Relaxed structures from a DFT study of Al on Si's site next to B on Si's site in Si (Fd-3m)

They can include metastable forms and reference structures, such as a clean host or a free molecule. Learned potentials proposed many of the starting structures, and made any amorphous part.

A periodic cell (AlBSi214), relaxed in HSE06:
216
Lattice="16.3327 0 0 0 0 16.3327 0 -16.3327 0" pbc="T T T"
Si 0.681 -15.653 0.677
Si 6.131 -15.652 0.685
Si 11.574 -15.656 0.674
Si 3.403 -12.929 0.682
Si 8.85 -12.93 0.678
Si 14.295 -12.935 0.674
Si 0.683 -10.205 0.683
Si 6.124 -10.206 0.682
Si 11.569 -10.21 0.678
Si 3.4 -7.481 0.683
Si 8.845 -7.485 0.682
Si 14.291 -7.492 0.685
Si 0.679 -4.761 0.679
Si 6.12 -4.761 0.683
Si 11.568 -4.764 0.682
Si 3.4 -2.04 0.679
Si 8.844 -2.044 0.683
Si 14.292 -2.042 0.677
Si 4.764 -14.29 2.043
Si 10.21 -14.293 2.036
Si 15.654 -14.293 2.041
Si 2.04 -11.574 2.05
Si 7.486 -11.568 2.041
Si 12.932 -11.571 2.036
Si 4.759 -8.843 2.045
Si 10.207 -8.847 2.041
Si 15.652 -8.839 2.049
Si 2.036 -6.117 2.048
Si 7.482 -6.12 2.045
Si 12.929 -6.125 2.043
Si 4.756 -3.397 2.048
Si 10.213 -3.401 2.05
Si 15.652 -3.402 2.042
Si 2.041 -0.68 2.042
Si 7.479 -0.681 2.049
Si 12.932 -0.682 2.041
Si 8.843 -15.652 3.396
Si 14.289 -15.65 3.4
Si 3.399 -15.65 3.404
Si 0.682 -12.944 3.416
Si 6.124 -12.928 3.404
Si 11.568 -12.929 3.398
Si 3.4 -10.205 3.408
Si 8.845 -10.206 3.403
Si 14.291 -10.204 3.396
Si 0.68 -7.47 3.418
Si 6.121 -7.481 3.407
Si 11.567 -7.485 3.404
Si 3.396 -4.757 3.411
Si 8.844 -4.761 3.408
Si 14.289 -4.76 3.404
Si 0.674 -2.035 3.403
Si 6.109 -2.041 3.418
Si 11.583 -2.042 3.416
Si 2.037 -14.317 4.789
Si 7.485 -14.29 4.763
Si 12.927 -14.288 4.759
Si 4.759 -11.57 4.768
Si 10.207 -11.568 4.763
Si 15.653 -11.559 4.752
Si 2.036 -8.84 4.771
Si 7.482 -8.843 4.768
Si 12.929 -8.845 4.763
Si 4.755 -6.115 4.773
Si 10.209 -6.12 4.768
Si 15.642 -6.102 4.786
Si 2.027 -3.388 4.781
Si 7.48 -3.397 4.771
Si 12.956 -3.398 4.789
Si 4.742 -0.67 4.786
Si 10.199 -0.681 4.752
Si 15.647 -0.675 4.769
Si 11.553 -15.654 6.104
Si 6.123 -15.65 6.128
Si 3.399 -12.937 6.128
Si 8.845 -12.929 6.125
Si 14.293 -12.914 6.104
Si 0.679 -10.209 6.127
Si 6.12 -10.205 6.127
Si 11.568 -10.206 6.125
Si 3.396 -7.478 6.131
Si 8.845 -7.481 6.127
Si 14.289 -7.484 6.128
Si 6.117 -4.757 6.131
Si 11.576 -4.76 6.128
Si 8.848 -2.04 6.127
Si 0.681 -15.693 6.16
Si 0.673 -4.732 6.157
Si 3.371 -2.034 6.156
Si 14.332 -2.042 6.16
Si 4.738 -14.317 7.49
Si 10.209 -14.293 7.482
Si 15.643 -14.275 7.459
Si 2.039 -11.573 7.488
Si 7.477 -11.574 7.487
Si 12.932 -11.57 7.482
Si 4.756 -8.84 7.491
Si 10.213 -8.838 7.487
Si 15.652 -8.846 7.486
Si 2.027 -6.107 7.5
Si 7.48 -6.117 7.491
Si 12.956 -6.099 7.49
Si 4.746 -3.388 7.5
Si 10.212 -3.4 7.488
Si 7.485 -0.68 7.486
Si 12.914 -0.671 7.459
Si 15.766 -3.257 7.632
Si 1.896 -0.794 7.632
B 0.885 -2.246 8.642
Si 3.367 -15.693 8.846
Si 8.85 -15.653 8.846
Si 14.312 -15.673 8.774
Si 0.682 -12.943 8.845
Si 6.112 -12.944 8.846
Si 11.581 -12.942 8.843
Si 3.4 -10.209 8.848
Si 8.844 -10.205 8.845
Si 14.292 -10.211 8.846
Si 6.109 -7.47 8.847
Si 11.583 -7.472 8.846
Si 8.848 -4.761 8.848
Si 14.332 -4.728 8.846
Si 11.582 -2.043 8.845
Si 0.674 -7.485 8.853
Si 3.371 -4.732 8.854
Si 6.124 -2.035 8.853
Si 1.896 -3.257 10.095
Al 15.763 -0.791 10.097
Si 2.068 -14.275 10.217
Si 7.486 -14.293 10.206
Si 12.958 -14.319 10.185
Si 4.775 -11.559 10.207
Si 10.212 -11.573 10.203
Si 15.658 -11.574 10.202
Si 2.041 -8.846 10.208
Si 7.478 -8.839 10.208
Si 12.932 -8.847 10.206
Si 4.742 -6.102 10.218
Si 10.199 -6.136 10.207
Si 15.647 -6.12 10.213
Si 7.485 -3.402 10.208
Si 12.914 -3.429 10.217
Si 4.759 -0.675 10.213
Si 10.213 -0.686 10.202
Si 0.753 -15.673 11.548
Si 0.681 -4.728 11.528
Si 14.312 -2.114 11.548
Si 3.367 -2.042 11.528
Si 6.127 -15.65 11.571
Si 11.592 -15.667 11.554
Si 14.306 -12.953 11.554
Si 3.424 -12.914 11.567
Si 8.854 -12.935 11.565
Si 0.681 -10.211 11.567
Si 6.131 -10.204 11.569
Si 11.574 -10.214 11.565
Si 3.399 -7.484 11.571
Si 8.843 -7.492 11.569
Si 14.289 -7.488 11.571
Si 6.123 -4.76 11.571
Si 11.553 -4.785 11.567
Si 8.85 -2.042 11.567
Si 4.768 -14.288 12.933
Si 10.221 -14.302 12.919
Si 15.675 -14.319 12.902
Si 2.045 -11.57 12.928
Si 7.491 -11.571 12.928
Si 12.941 -11.582 12.919
Si 10.21 -8.852 12.928
Si 4.764 -8.845 12.931
Si 15.654 -8.847 12.928
Si 2.037 -6.099 12.904
Si 7.485 -6.125 12.931
Si 12.927 -6.129 12.933
Si 4.738 -3.398 12.904
Si 10.209 -3.406 12.928
Si 15.642 -3.429 12.946
Si 2.068 -0.671 12.946
Si 7.486 -0.682 12.928
Si 12.958 -0.703 12.902
Si 3.424 -15.654 14.307
Si 8.854 -15.656 14.286
Si 14.306 -15.667 14.268
Si 0.684 -12.942 14.279
Si 6.13 -12.929 14.292
Si 11.577 -12.938 14.283
Si 3.403 -10.206 14.292
Si 8.85 -10.21 14.29
Si 14.295 -10.215 14.286
Si 0.682 -7.472 14.277
Si 6.124 -7.485 14.293
Si 11.568 -7.491 14.292
Si 3.399 -4.76 14.284
Si 8.845 -4.763 14.292
Si 14.293 -4.785 14.307
Si 0.682 -2.043 14.278
Si 6.112 -2.042 14.277
Si 11.581 -2.045 14.279
Si 12.941 -14.302 15.639
Si 10.212 -11.573 15.647
Si 15.657 -11.573 15.648
Si 2.04 -8.838 15.647
Si 2.039 -3.4 15.648
Si 7.477 -3.401 15.647
Si 10.212 -0.685 15.648
Si 15.658 -0.686 15.647
Si 2.045 -14.293 15.651
Si 7.491 -14.293 15.65
Si 4.764 -11.568 15.653
Si 12.932 -8.852 15.65
Si 7.486 -8.847 15.653
Si 4.759 -6.12 15.651
Si 10.207 -6.125 15.653
Si 15.653 -6.136 15.661
Si 12.932 -3.406 15.651
Si 4.775 -0.681 15.661

A periodic cell (AlBSi214), relaxed in HSE06:
216
Lattice="16.3327 0 0 0 0 16.3327 0 -16.3327 0" pbc="T T T"
Si 0.681 -15.653 0.68
Si 6.12 -15.654 0.672
Si 11.577 -15.657 0.674
Si 3.403 -12.929 0.679
Si 8.85 -12.934 0.677
Si 14.297 -12.937 0.674
Si 0.68 -10.215 0.673
Si 6.126 -10.208 0.68
Si 11.574 -10.211 0.677
Si 3.401 -7.484 0.686
Si 8.847 -7.486 0.68
Si 14.293 -7.481 0.672
Si 0.679 -4.761 0.68
Si 6.123 -4.762 0.686
Si 11.569 -4.764 0.679
Si 3.401 -2.039 0.68
Si 8.854 -2.041 0.673
Si 14.292 -2.042 0.68
Si 4.765 -14.291 2.04
Si 10.213 -14.294 2.039
Si 15.654 -14.293 2.042
Si 2.042 -11.563 2.037
Si 7.488 -11.569 2.039
Si 12.933 -11.574 2.039
Si 4.763 -8.844 2.044
Si 10.209 -8.849 2.039
Si 15.65 -8.849 2.039
Si 2.038 -6.119 2.048
Si 7.483 -6.124 2.044
Si 12.93 -6.126 2.039
Si 4.759 -3.398 2.048
Si 10.202 -3.402 2.037
Si 15.652 -3.401 2.044
Si 2.04 -0.68 2.044
Si 7.488 -0.678 2.039
Si 12.932 -0.682 2.042
Si 8.855 -15.654 3.407
Si 14.294 -15.655 3.407
Si 3.401 -15.648 3.403
Si 0.68 -12.918 3.393
Si 6.126 -12.929 3.401
Si 11.574 -12.934 3.403
Si 3.401 -10.202 3.404
Si 8.847 -10.208 3.401
Si 14.293 -10.216 3.407
Si 0.675 -7.481 3.407
Si 6.12 -7.481 3.407
Si 11.569 -7.487 3.401
Si 3.392 -4.753 3.415
Si 8.841 -4.762 3.404
Si 14.288 -4.762 3.403
Si 0.675 -2.036 3.407
Si 6.12 -2.036 3.407
Si 11.558 -2.041 3.393
Si 2.039 -14.27 4.748
Si 12.909 -3.4 4.748
Si 7.487 -14.291 4.762
Si 12.934 -14.294 4.77
Si 4.765 -11.564 4.762
Si 10.209 -11.57 4.761
Si 15.651 -11.582 4.777
Si 2.038 -8.84 4.768
Si 7.483 -8.844 4.764
Si 12.93 -8.848 4.762
Si 4.756 -6.117 4.771
Si 10.203 -6.125 4.762
Si 15.649 -6.112 4.775
Si 2.027 -3.388 4.786
Si 7.479 -3.398 4.768
Si 4.752 -0.677 4.775
Si 10.221 -0.679 4.777
Si 15.651 -0.679 4.776
Si 0.69 -15.625 6.109
Si 6.124 -15.648 6.126
Si 3.405 -12.926 6.122
Si 8.848 -12.929 6.124
Si 0.679 -10.207 6.126
Si 6.123 -10.202 6.126
Si 11.569 -10.209 6.124
Si 3.392 -7.472 6.135
Si 8.841 -7.484 6.126
Si 14.288 -7.485 6.126
Si 6.111 -4.753 6.135
Si 11.565 -4.766 6.122
Si 14.265 -2.051 6.109
Si 8.847 -2.039 6.126
Si 11.595 -15.656 6.15
Si 14.295 -12.956 6.15
Si 0.658 -4.735 6.152
Si 3.375 -2.019 6.152
Si 4.779 -14.27 7.488
Si 10.21 -14.294 7.483
Si 15.652 -14.327 7.526
Si 2.044 -11.566 7.483
Si 7.49 -11.563 7.485
Si 12.934 -11.57 7.483
Si 10.202 -8.851 7.485
Si 4.759 -8.84 7.489
Si 15.652 -8.844 7.487
Si 2.027 -6.102 7.5
Si 7.479 -6.119 7.489
Si 12.909 -6.14 7.488
Si 4.741 -3.388 7.5
Si 10.205 -3.404 7.483
Si 15.58 -3.381 7.506
Si 7.483 -0.68 7.487
Si 12.966 -0.68 7.526
Si 2.021 -0.608 7.506
Si 8.847 -15.653 8.846
Si 3.418 -15.625 8.837
Si 11.591 -12.952 8.836
Si 0.686 -12.935 8.841
Si 6.134 -12.918 8.847
Si 3.401 -10.207 8.848
Si 8.854 -10.215 8.847
Si 14.292 -10.208 8.846
Si 11.558 -7.495 8.847
Si 8.847 -4.761 8.848
Si 14.265 -4.779 8.837
Si 11.574 -2.047 8.841
Si 0.675 -7.481 8.852
Si 6.12 -7.481 8.852
Si 3.375 -4.735 8.869
Si 6.12 -2.036 8.852
Si 14.437 -15.798 8.96
Al 0.569 -1.929 8.959
Si 2.001 -14.327 10.208
Si 7.485 -14.293 10.206
Si 12.962 -14.323 10.2
Si 4.75 -11.582 10.209
Si 10.223 -11.584 10.207
Si 15.659 -11.569 10.201
Si 2.04 -8.844 10.208
Si 7.488 -8.849 10.21
Si 12.932 -8.845 10.206
Si 4.752 -6.112 10.211
Si 10.221 -6.11 10.209
Si 15.651 -6.111 10.209
Si 7.483 -3.401 10.208
Si 12.966 -3.362 10.208
Si 4.751 -0.679 10.209
Si 10.208 -0.687 10.201
Si 2.021 -3.381 10.28
B 15.448 -0.476 10.411
Si 0.567 -15.798 11.422
Si 14.438 -1.928 11.422
Si 6.12 -15.655 11.566
Si 11.587 -15.667 11.554
Si 3.377 -12.956 11.564
Si 8.853 -12.937 11.563
Si 14.306 -12.947 11.554
Si 0.681 -10.208 11.568
Si 6.12 -10.216 11.567
Si 11.576 -10.214 11.563
Si 3.401 -7.485 11.572
Si 8.855 -7.481 11.567
Si 14.294 -7.481 11.566
Si 0.69 -4.779 11.595
Si 6.124 -4.762 11.572
Si 11.595 -4.738 11.564
Si 3.418 -2.051 11.595
Si 8.847 -2.042 11.568
Si 4.757 -14.295 12.926
Si 10.216 -14.297 12.923
Si 15.66 -14.323 12.898
Si 2.044 -11.57 12.926
Si 7.488 -11.574 12.927
Si 12.936 -11.577 12.923
Si 4.765 -8.848 12.93
Si 10.213 -8.849 12.927
Si 15.654 -8.845 12.927
Si 7.487 -6.126 12.93
Si 12.934 -6.118 12.926
Si 10.21 -3.405 12.926
Si 15.652 -3.361 12.894
Si 2.001 -0.68 12.894
Si 7.485 -0.682 12.927
Si 12.962 -0.688 12.898
Si 2.039 -6.14 12.951
Si 4.779 -3.4 12.951
Si 3.377 -15.656 14.265
Si 8.853 -15.657 14.283
Si 14.306 -15.667 14.273
Si 0.691 -12.952 14.269
Si 6.124 -12.934 14.286
Si 11.578 -12.939 14.281
Si 3.403 -10.209 14.291
Si 8.85 -10.211 14.286
Si 14.297 -10.214 14.283
Si 0.68 -7.495 14.302
Si 6.126 -7.487 14.291
Si 11.574 -7.485 14.286
Si 3.405 -4.766 14.295
Si 8.848 -4.764 14.291
Si 14.295 -4.738 14.265
Si 11.591 -2.051 14.268
Si 0.686 -2.047 14.286
Si 6.134 -2.041 14.302
Si 7.488 -14.294 15.647
Si 12.936 -14.297 15.644
Si 10.212 -11.573 15.647
Si 15.653 -11.584 15.636
Si 12.933 -8.849 15.647
Si 15.651 -6.11 15.639
Si 4.75 -0.679 15.639
Si 10.223 -0.681 15.636
Si 2.044 -14.294 15.65
Si 4.766 -11.57 15.651
Si 2.042 -8.851 15.658
Si 7.488 -8.849 15.651
Si 4.765 -6.125 15.657
Si 10.209 -6.127 15.651
Si 2.044 -3.404 15.654
Si 7.49 -3.402 15.658
Si 12.934 -3.405 15.65
Si 15.659 -0.687 15.651

A periodic cell (AlBSi214, charge -2), relaxed in HSE06:
216
Lattice="16.3327 0 0 0 0 16.3327 0 -16.3327 0" pbc="T T T"
Si 0.677 -15.655 0.675
Si 6.115 -15.654 0.672
Si 11.573 -15.651 0.678
Si 3.398 -12.934 0.676
Si 8.847 -12.932 0.68
Si 14.291 -12.933 0.678
Si 0.677 -10.213 0.675
Si 6.123 -10.208 0.679
Si 11.571 -10.207 0.68
Si 3.4 -7.485 0.68
Si 8.848 -7.484 0.679
Si 14.294 -7.476 0.672
Si 0.679 -4.759 0.677
Si 6.124 -4.761 0.68
Si 11.574 -4.759 0.676
Si 3.398 -2.04 0.676
Si 8.852 -2.037 0.675
Si 14.294 -2.038 0.675
Si 4.76 -14.294 2.041
Si 10.211 -14.293 2.044
Si 15.651 -14.294 2.043
Si 2.038 -11.567 2.037
Si 7.485 -11.57 2.042
Si 12.932 -11.572 2.044
Si 4.762 -8.846 2.042
Si 10.209 -8.846 2.042
Si 15.651 -8.849 2.039
Si 2.039 -6.122 2.042
Si 7.485 -6.123 2.042
Si 12.933 -6.121 2.041
Si 4.761 -3.399 2.042
Si 10.206 -3.399 2.037
Si 15.653 -3.398 2.043
Si 2.037 -0.68 2.043
Si 7.488 -0.679 2.039
Si 12.934 -0.679 2.043
Si 3.399 -15.652 3.407
Si 8.855 -15.654 3.412
Si 14.298 -15.659 3.413
Si 0.68 -12.925 3.398
Si 6.124 -12.932 3.403
Si 11.574 -12.935 3.409
Si 3.4 -10.207 3.403
Si 8.848 -10.208 3.404
Si 14.294 -10.216 3.412
Si 0.676 -7.485 3.403
Si 6.122 -7.483 3.405
Si 11.571 -7.484 3.403
Si 3.395 -4.756 3.409
Si 8.847 -4.761 3.403
Si 14.291 -4.76 3.407
Si 0.677 -2.038 3.413
Si 6.124 -2.037 3.403
Si 11.564 -2.041 3.398
Si 2.032 -14.284 4.759
Si 7.486 -14.294 4.767
Si 12.936 -14.297 4.776
Si 4.762 -11.57 4.765
Si 10.21 -11.571 4.766
Si 15.649 -11.588 4.783
Si 2.039 -8.846 4.766
Si 7.485 -8.846 4.765
Si 12.933 -8.847 4.767
Si 4.76 -6.121 4.767
Si 10.209 -6.122 4.765
Si 15.659 -6.117 4.771
Si 2.037 -3.398 4.78
Si 7.485 -3.399 4.766
Si 12.923 -3.393 4.759
Si 4.756 -0.687 4.771
Si 10.227 -0.677 4.783
Si 15.654 -0.682 4.788
Si 6.12 -15.652 6.128
Si 0.701 -15.645 6.134
Si 3.402 -12.932 6.125
Si 8.851 -12.935 6.129
Si 0.679 -10.211 6.129
Si 6.124 -10.208 6.127
Si 11.574 -10.212 6.129
Si 3.395 -7.479 6.132
Si 8.847 -7.485 6.127
Si 14.291 -7.481 6.128
Si 6.118 -4.756 6.132
Si 11.571 -4.763 6.125
Si 0.659 -4.742 6.146
Si 14.284 -2.062 6.134
Si 3.381 -2.019 6.146
Si 8.85 -2.04 6.129
Si 11.608 -15.664 6.164
Si 14.304 -12.968 6.164
Si 15.642 -14.359 7.544
Si 4.769 -14.284 7.495
Si 10.218 -14.294 7.49
Si 2.036 -11.577 7.491
Si 7.49 -11.567 7.489
Si 12.934 -11.579 7.49
Si 10.206 -8.851 7.489
Si 4.761 -8.846 7.488
Si 15.652 -8.845 7.49
Si 2.037 -6.108 7.49
Si 7.485 -6.122 7.488
Si 12.923 -6.129 7.495
Si 4.747 -3.398 7.49
Si 10.216 -3.397 7.491
Si 15.652 -3.373 7.514
Si 2.013 -0.68 7.515
Si 7.484 -0.681 7.49
Si 12.998 -0.67 7.544
Si 3.393 -15.645 8.826
Si 0.681 -12.951 8.846
Si 6.129 -12.925 8.847
Si 3.398 -10.211 8.848
Si 0.677 -7.475 8.85
Si 11.564 -7.489 8.847
Si 8.851 -4.759 8.848
Si 14.284 -4.753 8.826
Si 6.115 -2.038 8.85
Si 11.591 -2.041 8.846
Si 8.852 -15.655 8.85
Si 11.587 -12.948 8.857
Si 8.852 -10.213 8.85
Si 14.294 -10.213 8.85
Si 6.124 -7.484 8.851
Si 3.381 -4.741 8.868
Si 14.435 -15.796 9.028
Al 0.476 -1.836 9.052
Si 1.983 -14.359 10.218
Si 7.484 -14.294 10.208
Si 12.968 -14.328 10.185
Si 4.744 -11.588 10.211
Si 10.217 -11.578 10.207
Si 15.652 -11.584 10.208
Si 2.037 -8.845 10.207
Si 7.488 -8.849 10.209
Si 12.934 -8.845 10.208
Si 4.756 -6.117 10.201
Si 10.227 -6.104 10.211
Si 15.654 -6.1 10.205
Si 2.013 -3.373 10.208
Si 7.484 -3.398 10.207
Si 12.998 -3.343 10.218
Si 4.739 -0.682 10.205
Si 10.224 -0.68 10.208
B 15.567 -0.595 10.293
Si 0.499 -15.796 11.425
Si 14.435 -1.86 11.425
Si 6.114 -15.659 11.561
Si 11.588 -15.65 11.571
Si 3.363 -12.968 11.556
Si 8.849 -12.933 11.569
Si 14.289 -12.948 11.571
Si 0.677 -10.213 11.565
Si 6.115 -10.216 11.566
Si 11.573 -10.209 11.569
Si 3.399 -7.481 11.569
Si 8.855 -7.476 11.566
Si 14.298 -7.475 11.561
Si 0.701 -4.753 11.575
Si 6.12 -4.76 11.569
Si 11.608 -4.724 11.556
Si 3.393 -2.062 11.575
Si 8.852 -2.038 11.565
Si 4.751 -14.297 12.924
Si 10.214 -14.295 12.925
Si 15.674 -14.328 12.892
Si 2.037 -11.579 12.926
Si 7.483 -11.572 12.928
Si 12.934 -11.574 12.925
Si 4.76 -8.847 12.927
Si 10.211 -8.844 12.928
Si 15.651 -8.845 12.926
Si 2.032 -6.129 12.936
Si 7.486 -6.121 12.927
Si 12.936 -6.112 12.924
Si 4.769 -3.393 12.936
Si 10.218 -3.398 12.926
Si 15.642 -3.343 12.861
Si 1.983 -0.67 12.861
Si 7.484 -0.679 12.926
Si 12.968 -0.702 12.892
Si 3.363 -15.665 14.252
Si 8.849 -15.651 14.287
Si 14.289 -15.65 14.272
Si 0.67 -12.948 14.273
Si 6.117 -12.935 14.285
Si 11.57 -12.931 14.29
Si 3.398 -10.212 14.286
Si 8.847 -10.207 14.288
Si 14.291 -10.209 14.287
Si 0.68 -7.489 14.296
Si 6.124 -7.485 14.288
Si 11.575 -7.478 14.285
Si 3.402 -4.763 14.288
Si 8.851 -4.759 14.286
Si 14.304 -4.724 14.252
Si 0.681 -2.041 14.269
Si 6.129 -2.041 14.296
Si 11.587 -2.03 14.273
Si 2.037 -14.294 15.642
Si 7.483 -14.293 15.649
Si 12.935 -14.295 15.646
Si 4.761 -11.571 15.65
Si 15.653 -11.578 15.642
Si 12.932 -8.844 15.649
Si 10.21 -6.121 15.65
Si 15.648 -6.104 15.632
Si 2.036 -3.397 15.643
Si 12.934 -3.398 15.642
Si 4.744 -0.677 15.632
Si 10.217 -0.681 15.642
Si 15.652 -0.68 15.636
Si 10.209 -11.57 15.651
Si 2.038 -8.851 15.653
Si 7.485 -8.846 15.651
Si 4.762 -6.122 15.651
Si 7.49 -3.399 15.653
